crystal; space group; method; atomic volume [Å3/atom]
Pb₇Ga₂; P-31m, no. 162; OFR2; 27.9
BiAsSe₃; R3m, no. 160; optB88-vdW; 26.5
Fe2Sc4Si3Ge; Cm; PBEsol; 15.8
Sc4Sb3S; Cmmm; r²SCAN; 23.5